DFT results

formula	symmetry	case	method	remark	result
wurtzite-structure AlN alloyed with B at 25% cation-site occupancy, B atoms filling entire columns along c	-	σ = 0, Al$_{36}$B$_{12}$N$_{48}$ cell, lowest unconstrained +P → −P path found for 48 f.u.	DFT (PBEsol)	not checked against measurements	switching barrier 89.6 meV per formula unit
missing O atom near the interface of amorphous HfO$_{2}$ with amorphous Al$_{2}$O$_{3}$	-	a-HfO$_{2}$ side, 0.5 Å from interface 2, local coordination 1 Al + 3 Hf	HSE06 hybrid DFT	one site in one model; this method missed its lab check	effective correlation energy U (charge 0) 1.45 eV
ScAu$_{4}$	I4/m, no. 87	geometry optimized at the r²SCAN level	PBEsol + Boltzmann transport with a constant mean free path	the same calculation in r2SCAN missed its lab check; a component's sign depends on the scattering that is assumed	ordinary weak-field Hall coefficient at 295 K (negative if electron-like) (field along a) 3.90 ×10⁻¹⁰ m³/C; ordinary weak-field Hall coefficient at 295 K (negative if electron-like) (field along c) 0.924 ×10⁻¹⁰ m³/C; ordinary weak-field Hall coefficient at 295 K (negative if electron-like) (averaged over directions) 2.91 ×10⁻¹⁰ m³/C
diffusion of the As interstitial or interstitialcy along the Σ5 (310)[001] symmetric tilt grain boundary in diamond-cubic Si	-	charge state of the defect: 0	r2SCAN meta-GGA	not checked against measurements	segregation energy from the same defect in bulk Si (negative if bound) -1.54 eV
α-cristobalite SiO2(101) with 4.9 single silanols per nm²	-	band of the bend of OH bonded to Si (mixed with the Si-O stretch of OH bonded to Si; 3 modes per cell) at the reacting site after the step O-H* + HfCl4 → O-HfCl3* + HCl, 1.6 nm² cell	DFT (PBEsol)	not checked against measurements; the product may have lower forms; less sure, as it couples to atoms that were held	infrared intensity (per cell, field normal to the surface) 63 km/mol
few-layer WSe$_{2}$ (N = 4, stacking order AbA BcB CbC AcA)	-	stacking listed bottom to top, anions in uppercase	DFT-LDA	not checked against measurements; the LDA lacks long-range dispersion	interlayer binding energy (per interface) 12.79 meV/Å²
NH$_{3}$-aided aqueous reaction of water with the SiO$_{2}$ model cluster Si(OH)$_{2}$F-OSi(OH)$_{3}$ that breaks the Si–O bond	-	3 additional explicit water molecules, 1 M etchant, associative mechanism	B3LYP-D4/C-PCM	this method missed its lab check	Gibbs energy rise at 25 °C (between the two points that set ωB97M-V's barrier) 54.9 kJ/mol
melt-quenched amorphous InGaZnO$_{4}$ (quench rate 3 K/ps)	-	O atom (bonded to 1 In and 3 Zn; 2.84 Å from the defect) at interstitial H (charge -1; as a hydroxyl; nearest metals Ga at 2.4 Å, Zn at 2.5 Å, Zn at 2.6 Å, In at 2.7 Å and In at 2.8 Å)	LAK on r2SCAN geometries	such values missed their lab check; a learned potential made the glass; metals trap two of the electrons, and in HSE06 such forms are almost never as stable as charge +1; includes a lasting rearrangement of the glass	quadrupole coupling C_Q of ¹⁷O 1.04 MHz
fluorinated rutile GeO2(110), with 5.6 terminal F and 5.6 bridging F per nm²	-	band of the Ge-F stretch of F bonded to Ge (6 modes per cell), 1.1 nm² surface cell	r2SCAN+rVV10	-	mean length of the stretching bonds 1.723 Å; Cartesian force constant between the bond's two atoms (along the bond) 26.8 eV/Å²
freestanding anatase-phase (I41/amd) TiO$_{2}$ nanosheet with (101) faces and 3 cation layers	-	nothing adsorbed on either face	HSE06 on r2SCAN+rVV10 geometries	not checked against measurements; these methods wrongly put other TiO2 phases below rutile	energy relative to the bulk rutile (P42/mnm) phase 136.2 meV per cation; energy of the crystal that it was cut from relative to the bulk rutile (P42/mnm) phase -91.7 meV per cation
the reaction N2H4* → 2 NH2* on Ru(0001) precovered with 0.6 cymene per nm²	-	1.59 nm² cell, cymene: p-cymene	harmonic transition-state theory on rev-vdW-DF2	this method missed its lab check on clean surfaces' barriers; any barrier to entering the layer is left out	log10 of the reaction probability per collision from the gas (300 °C, if the layer doesn't block it) 0.0
gaseous Sn(O)H⁺	-	singlet, rearranged, cation of: hydridooxotin	ωB97X-D3(BJ)	-	Sn-O distance 1.860 Å; Sn-H distance 2.821 Å; H-Sn-O angle 1 degrees
5-layer stack of BN in Ab Ba Ac Ba Ab stacking	-	stacking listed bottom to top, anions in uppercase	DFT-LDA	not checked against measurements	lattice constant (fixed at the lone layer's) 2.489 Å; electrostatic potential step (vacuum above minus below) 0.0 mV; out-of-plane 2D polarization (positive upward) 0.000 pC/m
Ru$_{2}$Si	Pnma, no. 62	O$_{\mathrm{i}}$ defect	r2SCAN meta-GGA	-	relaxation volume (192-site supercell) 9.3 Å³; distance from the defect atom to the nearest Si atom 1.68 Å; Bader charge of the O defect atom -1.34 e
(0001)-oriented 4H-SiC in which every outermost silicon atom carries one hydrogen atom	-	etch step (*C)3SiF + HF(g) → (*C)2SiF2 + *CH (HF breaking the Si-C back bond), cell area 0.98 nm²	r2SCAN+rVV10	on the hexagonally stacked one of this polytype's two terraces	Si-F distance at the transition state (a bond that the reaction forms) 1.86 Å; C-H distance at the transition state (a bond that the reaction forms) 1.38 Å; F-H distance at the transition state (a bond that the reaction breaks) 1.13 Å; Si-C distance at the transition state (a bond that the reaction breaks) 2.15 Å; lower bound on the transition state's imaginary frequency 765 cm-1
TiN	Fm$\bar{3}$m, no. 225	uniaxial tension along [100] superimposed on a constant hydrostatic tensile stress of 2 GPa, other stress components relaxed, stress and strain relative to the hydrostatic state	r2SCAN meta-GGA	past the first instability in r2SCAN	shortest Ti-N distance (among the unstrained crystal's neighbours, at the highest stress) 2.08 Å; longest Ti-N distance (among the unstrained crystal's neighbours, at the highest stress) 2.44 Å